At the DFT (r2SCAN) level, KBrF6 [R-3m] shows a DOS effective mass m_d* of the conduction band of 20 m_e, an effective DOS N_c (T = 300 K) of 2.2e+21 per cm³, an E_CB2 − E_CB1 of 0.00 eV, a hole effective mass of 3.6 m_e, a valence band DOS mass of 5.6 m_e and an effective density of states in the valence band at 300 K of 3.3e+20 per cm³. According to DFT (r2SCAN), NbTi5C6 [C2/m] (remark: metallic, and in good metals electrons carry most of the heat) has a B/G of 1.34, a longitudinal wave speed c_L of 10.0 km/s, a shear-wave speed c_s of 6.13 km/s, an average elastic wave velocity v_m of 6.77 km/s, a Debye temperature (Θ_D) of 926 K and a theoretical minimum κ_L of 2.6 W m⁻¹ K⁻¹. According to hybrid DFT (HSE06), Ba2CuMgCr2F14 [C2/c] has a highest Cr on-site moment magnitude within atom-centered spheres of 2.41 μB and a highest Cu on-site moment magnitude within atom-centered spheres of 0.83 μB. According to r2SCAN+rVV10, KRb2AsBr6 [Fm-3m] has a heat of formation of -1.35 eV/atom. According to DFT (r2SCAN), Ba2CuF6 [C2/m] has a magnetic moment per atom of 0.00 Bohr magnetons per atom. According to DFT (r2SCAN), AlRuSc2 [P4/mmm] has a reflection dip wavelength λ_dip of 490 nm and a dip reflectance of 49 %. At the r2SCAN+rVV10 shifted to the HSE06 gap level, LiTlPaSe3 [P21/m] shows a refractive index in the long-wavelength limit of 2.40, an electronic dielectric constant of 5.74, an index of refraction at 589 nm of 2.54, an optical birefringence (λ → ∞) of 0.119, a Δn at 589 nm of 0.163 and a photon energy hν at the 1 per micron onset of direct absorption of 2.37 eV. According to hybrid DFT (HSE06), GaNiTlO4 [Imma] has a highest Ni on-site moment magnitude within atom-centered spheres of 1.72 μB.